Calculations on a film of NbGe2 on Si(110) with r2SCAN with HSE06 band edges yield an n-type Schottky barrier of 0.428 eV and a p-type Schottky barrier of 0.691 eV.